| crystal | symmetry | method | incompressibility [GPa] |
|---|---|---|---|
| GeSi5 | #156 | PET-OMAD-S (machine-learned potential) | 84 |
| Ba2O6ScTa | #123 | SevenNet-l3i5 (machine-learned potential) | 141 |
| Al2O8SnW | #8 | PET-MAD-S 1.6 (machine-learned potential) | 173 |
| TiRu2Ag | P4/mmm | PET-MAD-S 1.6 (machine-learned potential) | 165 |